First-principles data

Calculations on Ca3LaMn4O12 in Pm with r2SCAN+U yield an elastic stiffness constant C11 of 307 GPa, an elastic stiffness constant C12 of 146 GPa, an elastic stiffness constant C13 of 114 GPa, an elastic stiffness constant C22 of 287 GPa, an elastic stiffness constant C23 of 122 GPa and an elastic stiffness constant C33 of 293 GPa.